Calculated properties

Within DFT-PBE, monoclinic Cr2 Fe1 Na1 O8 (C2/m) is found to have a net magnetic moment μ of 0.0 μB per atom. Within r2SCAN+U+rVV10, monoclinic Li1 Ni1 O2 (C2/m) is found to have a net magnetic moment μ of 0.0 μB per atom. Within DFT-PBE, NaBrO3 (P213) is found to have a net magnetic moment μ of 0.0 μB per atom. Within HSEsol, tetragonal Ga2 Li1 Na1 S4 (I-4) is found to have a net magnetic moment μ of 0.0 μB per atom.